Task: estimate the PBEsol result for ordered Sn$_{0.25}$Si$_{0.75}$O$_{2}$ (space group Immm) (+3% equibiaxial strain in (010)) (remark: without LO-TO splitting).
Answer: highest zone-center phonon frequency 849 cm⁻¹

Q: What does PET-MAD-S 1.6 (machine-learned potential) give for CdSnSeTe (space group P4/mmm)?
A: The elastic constant C44 is 17.48 GPa.

Q: What does PBE+D3(BJ) give for AuBiSe$_{2}$ (space group P3m1)?
A: The lattice constant a is 4.333 Å, the lattice constant c is 7.077 Å, the density is 8.138 g/cm³ and the mean distance to the nearest neighbour is 2.714 Å.

Task: estimate the PBEsol result for Cd$_{3}$SeTe$_{2}$ (space group P3m1) (-1% [0001] uniaxial strain).
Answer: computed band gap 0.22 eV

Q: What does PBE give for B2 VMn (under +3.6% shear between [001] and [110]) (remark: doubtful)?
A: The density of states within about 0.2 eV of the Fermi level is 0.364 states/eV per atom.

Task: estimate the PBEsol result for Zr$_{3}$Sc (space group Pm$\bar{3}$m) (under +2.25% shear between [110] and [001]).
Answer: density of states at the Fermi level 1.607 states/eV per atom

Q: What does MACE-MPA-0+D3(BJ) (machine-learned potential) give for Sc$_{3}$TaO$_{7}$ (space group C222$_{1}$) ((010)-plane biaxial strain: +1.6%, cell clamped out of plane)?
A: The energy relative to the unstrained cell is 7.084 meV/atom and the mean in-plane stress, positive in tension is 5.822 GPa.

Task: estimate the PBEsol result for Ti$_{3}$VO$_{6}$ (space group R3) (+0.75% [11$\bar{2}$0] uniaxial strain).
Answer: volume 10.1 Å³ per atom